formula, space group, method, a-axis lattice constant [Å], unit-cell parameter b [Å], cell length c [Å]
Ga6Fe6Nd, No. 71, DFT (PBE), 5.050, 8.594, 8.711